First-principles data

Compound	Symmetry	System	Theory	Result
NbMoSe4	P-6m2	tellurium atom occupying a selenium lattice site (TeSe) (next to 3 Nb), 1/16 substitution	PBE+D3(BJ)	electronic DOS in a window of about ±0.4 eV centered on the Fermi energy 0.401 states/eV per atom
HfSSe	C2/m	sheet, 2 layers	HSE06@PBE	EA 4.84 eV
Nb6AlSn	Pm-3	-	SCAN	electronic DOS in a window of about ±0.4 eV centered on the Fermi energy 1.110 states/eV per atom
HfZrSeS5	Pm	-	SevenNet-l3i5+D3(BJ) (machine-learned potential)	ΔE_f -1.31 eV atom⁻¹